We ran DFT-HSE06 on Ta3Ga2B2 (space group No. 71) and found that its density of states within about 0.4 eV of the Fermi energy is 0.298 states/eV per atom and its highest Γ-point phonon frequency of the simulation cell is 861.6 cm^-1.

We ran DFT-r2SCAN on Eu3CaMg2 (space group P4/mmm) and found that its theoretical band gap is 0.00 eV.

We ran PET-OMat-S (machine-learned potential) on SrRu2GeAs (space group I4mm) (+3% biaxial strain in the (001) plane) and found that its lowest ω_opt(Γ) (< 0 if imaginary) is 99.01 cm^-1.

We ran PET-OMat-S (machine-learned potential) on BeZn3STe3 (space group No. 160) and found that its formation enthalpy is -0.50 eV/atom.

We ran r²SCAN+SOC on Ag3H2F (space group No. 71) (at 1.5 GPa) and found that its density of states within about 0.2 eV of the Fermi energy is 0.071 states/eV per atom.

When Mg3MoP4 (space group Pmn21) (+0.5% uniaxial strain along [100]) is calculated with DFT-PBEsol, the mean atomic volume is 23.4 Å3/atom.

When TiMnTe4 (space group P-3m1) (+2.25% shear strain between [11-20] and [0001]) is calculated with PBEsol+DMFT, the largest lasting magnetic moment of any d shell in the paramagnetic regime is 3.094 μB and the largest instantaneous d-shell moment m_inst is 3.328 μB.

We ran DFT-HSE06 on ordered NiGa0.5Al0.5 (space group No. 225) and found that its density of states within about 0.2 eV of the Fermi energy is 0.301 states/eV per atom and its Fermi velocity averaged over the Fermi surface is 10.08 10⁵ m/s.

We ran PET-OMat-S (machine-learned potential) on BaMg4GeSi2 (space group No. 123) and found that its incompressibility is 49 GPa.

We ran DFT-PBEsol on AlGaSe5 (space group I-4) (at 2 GPa) and found that its total (electronic + ionic) dielectric constant is 21.0.

We ran DFT-r2SCAN on Ba2CuO4 (space group No. 139) and found that its density of states within about 0.2 eV of the Fermi energy is 0.426 states/eV per atom.

When GeSeSO8 (space group No. 8) is calculated with MGGAC, the me* is 0.71 m₀.

When ordered P2Se0.25S0.75 (space group No. 8) is calculated with rVV10, the modulus of rigidity (Hill average) is 23.20 GPa, the aggregate Young's modulus Y (VRH) is 54.86 GPa, the highest Γ-point phonon frequency of the simulation cell is 455.1 cm^-1, the E_mix (ref. P2Se and P2S, both P21/m) is -0.076 meV per atom and the νH is 0.182.

When MgRuGe2O6 (space group No. 12) (fixed MgRuPb2O6 cell) is calculated with DFT-PBEsol, the density of states within about 0.2 eV of the Fermi energy is 0.426 states/eV per atom, the spin polarization P close to the Fermi level is 20.69 % and the maximum local spin moment is 0.349 μB.

When HfSn2S5Se (space group Cm) (-4.5% uniaxial strain along [001], other dimensions held) is calculated with evGW0@PBEsol, the theoretical band gap is 1.49 eV.

We ran HISS on Ti5Ga (space group No. 65) (+3% strain along [001], no Poisson relaxation) and found that its density of states within about 0.2 eV of the Fermi energy is 0.897 states/eV per atom.

When Pd3In (space group No. 221) (under biaxial strain of +1.5% in the (111) plane, other dimensions fixed) is calculated with DFT-HSE06 (remark: doubtful: the k-mesh, or the interpolation on it, may be too coarse), the density of states within about 0.2 eV of the Fermi energy is 0.480 states/eV per atom.

We ran DFT (LDA) on Ca2InSn (space group No. 123) and found that its formation enthalpy is -0.68 eV/atom.

When ordered In0.6Ga0.4N (space group No. 160) is calculated with DFT-HSE06, the theoretical band gap is 1.03 eV.

We ran DFT-HSE06 on Cs2KCuF6 (space group Fm-3m) (-2.4% biaxial strain in the (111) plane, other dimensions held) and found that its theoretical band gap is 4.20 eV.

When ScAuO3 (space group No. 65) is calculated with DFT-r2SCAN (remark: doubtful), the total (electronic + ionic) dielectric constant is 16.4.

When ScRhPt2 (space group P4/mmm) (+2% uniaxial strain along [100], other dimensions held) is calculated with PET-OMat-S (machine-learned potential), the lowest ω_opt(Γ) (< 0 if imaginary) is 112.9 cm^-1.

We ran DFT-r2SCAN on In2O3 (space group Pbcn) (-1.5% biaxial strain in the (010) plane) and found that its lowest ω_opt(Γ) (< 0 if imaginary) is 97.48 cm^-1.

We ran rVV10 on In3GaTe2SeS (space group Cm) (+4.5% shear strain between [001] and [010]) and found that its lowest ω_opt(Γ) (< 0 if imaginary) is 35.81 cm^-1.

We ran DFT-r2SCAN on zinc-blende ZnSe (shear strain of +2.25% between the [110] and [001] directions) and found that its E(ε) − E(0) is 1.485 meV per atom and its shear stress component is 0.928 GPa.

When NiCuSb2 (space group No. 164) is calculated with DFT-PBEsol (remark: without LO-TO splitting), the top zone-centre optical mode is 237 cm^-1.

When CaPb2SnTe4 (space group No. 10) is calculated with DFT-HSE06, the shortest bond length from Pb to its first coordination sphere is 3.260 Å and the maximum first-shell bond length around lead is 3.267 Å.

When BaMn2Sn2 (space group No. 139) is calculated with DFT (LDA), the net magnetic moment μ is 0.00 Bohr magnetons per atom.

We ran DFT-HSE06 on Au4CuSn3 (space group No. 25) and found that its theoretical band gap is 0.00 eV.

We ran DFT-PBEsol on ordered Al0.25In0.25Ga0.5As0.75Sb0.25 (space group No. 38) (+1.5% biaxial strain parallel to (001)) and found that its E(ε) − E(0) is 3.149 meV per atom and its average of the two in-plane principal stresses (tension taken as positive) is 1.292 GPa.

We ran SOGGA11 on CaRuSi2 (space group No. 123) and found that its mean atomic volume is 17.2 Å3/atom.

We ran DFT-PBEsol on Mo2CGe (space group R3m) and found that its single-crystal elastic constant C13 is 181.0 GPa, its single-crystal elastic constant C33 is 341.9 GPa, its single-crystal elastic constant C44 is 85.91 GPa, its Drude ħω_p (rms average over x, y and z) is 5.348 eV, its ab-plane unscreened plasma frequency is 5.710 eV and its Drude plasma frequency for light polarized along c is 4.540 eV.